{"formula": "Sr₂PN", "sg": "Cm", "xc": "PBEsol", "remark": "doubtful: the cell and its end members may not have kept one structure", "mixing energy relative to SrN and SrP in the C2/m structure [meV atom⁻¹]": 99.55}